Simulation summary

Neutral V(S) (site 3 of 3) in S3 Se4 Sn4 Te1 (space group Pm, No. 6) (24-atom simulation cell, with respect to the elemental phases) was studied in r2SCAN+D3(BJ), where its defect formation energy equals 1.88 eV.
Neutral V(Co) (14-fold site) in Al5 Co2 Pt1 Ru2 (space group P4mm, No. 99) (40-atom simulation cell, with respect to the elemental phases) was studied in r2SCAN+rVV10, where its defect formation energy equals 1.32 eV.
Within GGA-PBEsol, neutral Ba(La) (next to 12 La) in Ba1 La4 (space group I4/mmm, No. 139) (supercell size: 25 atoms, chemical potential limit: La-rich) is found to have a defect formation energy of 0.27 eV.
Within GGA-PBEsol, neutral Ga(Mn) in Ga1 Mn3 Se8 V1 (space group R3m, No. 160) (26-atom simulation cell, with respect to the elemental phases) (remark: doubtful) is found to have a defect formation energy of 0.26 eV.
A neutral Hf vacancy (next to 8 Cu) in Hf3RuCu2 (space group P4/mmm) (24-atom cell, from the pure elements) was studied in PET-OMAD-S (machine-learned potential), where its defect formation energy equals 2.19 eV.
Neutral Li(i) in Cd1 Na1 Te2 Tl1 (space group C2/m, No. 12) (30-atom simulation cell, with respect to the elemental phases) was studied in SOGGA (remark: doubtful), where its defect formation energy equals -0.39 eV.
Neutral V(Ir) in Ga1 Ir1 O4 (space group I41md, No. 109) (24-atom simulation cell, with respect to the elemental phases) was studied in GGA-PBEsol, where its defect formation energy equals 7.66 eV.
Neutral V(Tc) in B20 TcSi (supercell size: 32 atoms, chemical potential limit: Tc-rich) was studied in r2SCAN meta-GGA, where its defect formation energy equals 2.13 eV.
Neutral V(Zn) (site 1 of 5) in Mg2 S7 Zn5 (space group R3m, No. 160) (42-atom simulation cell, with respect to the elemental phases) was studied in PBEsol+D3 (remark: doubtful: it includes the strain energy of another functional's geometry), where its defect formation energy equals 4.62 eV.
Within DFT-LDA, neutral Te(Bi) (next to 2 Se and 4 Te) in a sheet of Bi2 Sb4 Se1 Te8 (30-atom simulation cell, with respect to the elemental phases) (remark: doubtful: it includes the strain energy of another functional's geometry) is found to have a defect formation energy of 1.33 eV.
Within DFT-LDA, neutral Sb(Ge) in Ge2 Sb1 Zr5 (space group Fmmm, No. 69) (32-atom simulation cell, with respect to the elemental phases) (remark: doubtful: it includes the strain energy of another functional's geometry) is found to have a defect formation energy of 0.17 eV.
Neutral V(Ba) (site 1 of 2) in Ba3 O9 Ti2 Zr1 (space group P-3m1, No. 164) (30-atom simulation cell, with respect to the elemental phases) was studied in r2SCAN meta-GGA, where its defect formation energy equals 9.73 eV.
Neutral La(Ba) in Ba2 La1 O6 Ru1 (space group R-3, No. 148) (30-atom simulation cell, with respect to the elemental phases) was studied in GGA-PBEsol (remark: not the ground state), where its defect formation energy equals -1.37 eV.
A neutral Hf-on-Ca antisite in Ca2HfPt7P3 (space group I-4m2) (26-atom cell, from the pure elements) was studied in HSE06 hybrid DFT (remark: doubtful: it includes the strain energy of another functional's geometry), where its defect formation energy equals 1.19 eV.
Within HSE06 hybrid DFT, neutral V(Ca) in Bi1 Ca2 O6 Ta1 (space group R-3, No. 148) (30-atom simulation cell, with respect to the elemental phases) is found to have a defect formation energy of 7.11 eV.
A neutral Cu-on-Al antisite (site 3 of 4) in CuAl7 (space group P4/mmm) (32-atom cell, Al-rich) was studied in GGA-PBEsol (remark: doubtful), where its defect formation energy equals 0.26 eV.
Within r2SCAN+D3(BJ)-ATM, a neutral P vacancy in ScCu4P2 (space group P42/mnm) (28-atom cell, from the pure elements) (remark: doubtful: it includes the strain energy of another functional's geometry) is found to have a defect formation energy of 2.55 eV.
Neutral V(O) (site 1 of 3) in langasite-type Pb3Mn3P2TeO14 (46-atom simulation cell, with respect to the elemental phases) was studied in r2SCAN+rVV10 (remark: not the ground state; doubtful: it includes the strain energy of another functional's geometry), where its defect formation energy equals 4.58 eV.
A neutral Ga vacancy in MgZnGa (space group C2/m) (24-atom cell, from the pure elements) was studied in r2SCAN meta-GGA (remark: doubtful: a label or description may not fit the structure that was computed), where its defect formation energy equals 0.51 eV.
Neutral V(Se) in As1 Np1 Se1 (space group P4/nmm, No. 129) (24-atom simulation cell, with respect to the elemental phases) was studied in r2SCAN meta-GGA (remark: doubtful: it includes the strain energy of another functional's geometry), where its defect formation energy equals 3.61 eV.
Neutral V(La) in I2 La2 Pb1 (space group R-3m, No. 166) (35-atom simulation cell, with respect to the elemental phases) was studied in DFT-LDA (remark: doubtful: it includes the strain energy of another functional's geometry), where its defect formation energy equals 4.38 eV.
Within r2SCAN meta-GGA, neutral Hf(Pd) in Hf1 Mo1 Pd1 Ti1 (space group P4mm, No. 99) (32-atom simulation cell, with respect to the elemental phases) is found to have a defect formation energy of 2.24 eV.
Neutral Sn(Hf) in Hf1 S2 Sn1 Te2 (space group P-3m1, No. 164) (24-atom simulation cell, with respect to the elemental phases) was studied in r2SCAN+D3(BJ), where its defect formation energy equals 3.31 eV.
Within PET-OMat-S (machine-learned potential), neutral V(Ga) (site 7 of 8) in As4 Ga8 P1 Sb3 (space group R3m, No. 160) (48-atom simulation cell, with respect to the elemental phases) is found to have a defect formation energy of 3.14 eV.
Within rVV10, neutral Se(i) in Mo3 Nb1 Se6 Te2 (space group P3m1, No. 156) (36-atom simulation cell, with respect to the elemental phases) is found to have a defect formation energy of 1.44 eV.
Neutral In(i) in Co1 In1 Ni2 Sb1 (space group P-6m2, No. 187) (30-atom simulation cell, with respect to the elemental phases) was studied in r2SCAN meta-GGA, where its defect formation energy equals 0.15 eV.
Neutral V(Se) (site 4 of 4) in Cd5 Hg1 Se4 Te2 (space group Cm, No. 8) (36-atom simulation cell, with respect to the elemental phases) was studied in HSE06 hybrid DFT, where its defect formation energy equals 2.92 eV.
Within GGA-PBEsol, neutral H(i) in Ag1 Ge1 O5 Ta1 (space group C2/c, No. 15) (32-atom simulation cell, with respect to the elemental phases) is found to have a defect formation energy of 1.02 eV.
Neutral Ir(Mg) in Ir4 Mg1 Y1 (space group F-43m, No. 216) (24-atom simulation cell, with respect to the elemental phases) was studied in OFR2 (remark: doubtful: it includes the strain energy of another functional's geometry), where its defect formation energy equals 2.68 eV.
A neutral Se-on-Sn antisite (next to 3 S and 3 Se) in SnGe2SSe2 (space group P3m1) (36-atom cell, from the pure elements) was studied in MACE-MPA-0 (machine-learned potential), where its defect formation energy equals 0.15 eV.
Neutral Ir(Y) in Ir1 Ni1 Y2 (space group P4/mmm, No. 123) (32-atom simulation cell, with respect to the elemental phases) was studied in vdW-DF-cx (remark: doubtful: it includes the strain energy of another functional's geometry), where its defect formation energy equals 2.73 eV.
Neutral V(C) (site 2 of 3) in C5 Ti3 Zr2 (space group R-3m, No. 166) (40-atom simulation cell, with respect to the elemental phases) was studied in r2SCAN meta-GGA, where its defect formation energy equals 1.22 eV.